Ca8MgCu2 (space group C2/m) by r2SCAN -> volume 33.3 Å³ per atom